Computed values

[LDA] TiSnS4 in P21/c, (001) surface, 9.1 Å film: work function = 5.2 eV
[LDA] PbTe, (11-20) film, about 11 Å thick, with Ge for the outermost Pb: work function = 4.8 eV
[r²SCAN] tetragonal intermetallic AuCu(001) surface in I41/amd, #141, 12.0-Å-thick slab: work function = 4.8 eV
[HSE] tetragonal intermetallic RhCo2(100) surface in P4/nmm, #129, 5.2-Å-thick slab (remark: doubtful): work function = 4.3 eV